hexagonal gallium nitride, calcium–fluorine defect pair (Ca_Ga–F_i), charge -1, spin 1/2, about C1 symmetry, nucleus: Ga with 4 N at 1.95 to 2.04 Å and 1 F at 2.00 Å, 2.04 Å from the atom with the most spin by DD-PBE0 on HSE06 geometries -> quadrupole coupling eQVzz/h of ⁶⁹Ga 23.5 MHz, net spin on the atom (in its Voronoi cell) -0.005 electrons
monoclinic gallium oxide, silver atom occupying a gallium lattice site (Ag_Ga), charge -1, spin 1/2, on the Ga site with 6 O at a mean 2.00 Å, about C1 symmetry, nucleus: Ga with 6 O at 1.90 to 2.09 Å, 3.08 Å from the atom with the most spin by HSE06 -> quadrupole coupling eQVzz/h of ⁶⁹Ga 8.05 MHz, field-gradient asymmetry η 0.20, net spin on the atom (in its Voronoi cell) -0.001 electrons, net s spin on the atom (in its PAW sphere) -0.001 electrons, net p spin on the atom (in its PAW sphere) -0.001 electrons